2×1-reconstructed Si(100) with each dimer atom terminated by one H, reaction Si-H* + MnCp2 → Si-Mn(C5H5)* + CpH (ligand exchange on a hydrogen-ended surface), A = 1.18 nm² per surface cell / HSE06-D3(BJ)//r²SCAN+rVV10 (remark: not checked against measurements) / E_ads of the unreacted molecule (negative = bound) -0.38 eV / reaction energy from separated reactants to separated products -0.05 eV
unsupported (-111) nanosheet comprising 6 cationic layers of m-Hf0.5Zr0.5O2 (P21/c), Hf/Zr alternate-plane ordering, clean, 1 Mg-for-Hf substitution and 1 V_O per 44 Å² surface unit cell, dopants in the subsurface cation plane (second from the surface) / r²SCAN on r²SCAN+rVV10 geometries (remark: the same calculation in r2SCAN+rVV10 missed its lab check; includes a move of the O vacancy to the surface) / E_seg relative to the middle of the film (negative means favorable) -0.636 eV per Mg
Ru(0001) (clean surface), C atom (bonded to H, N and 2 C; C-N 1.48 Å, C-C 1.52 to 1.53 Å) of intact adsorbed SiH3(NiPr2), coverage = 0.99/nm2 / RPBE ΔSCF on r²SCAN+rVV10 geometries (remark: not checked against measurements; at best metastable, as a reacted form is lower) / core-level C 1s binding-energy shift (relative to C bonded to H, N and 2 C in gaseous SiH3(NiPr2), 1.47, 1.53 and 1.53 Å from its heavy neighbours, after adding the adsorbate-free surface's work function) -1.08 eV
Ta(CH3)2(NH)Cl* → Ta(CH3)(NH)Cl* + CH3* on the N-terminated ε-TaN(10-11) surface / rev-vdW-DF2 (remark: this method missed its lab check) / transition-state energy relative to the adsorbed reactant 0.66 eV